Computed values

With optB88-vdW, we obtain for a Se-for-O substitution (next to 4 La) in La₂Zr₂O₇ (Fd-3m) (on 1 of 28 sublattice sites) (remark: doubtful: it includes the strain energy of another functional's geometry) a substitution energy of 7.50 eV.
With vdW-DF3-opt2, we obtain for an Au-for-Ag substitution (site 4 of 5) in Ag₅Al₇ (Pm) (on 1 of 10 sublattice sites) (remark: doubtful: it includes the strain energy of another functional's geometry) a substitution energy of -0.58 eV.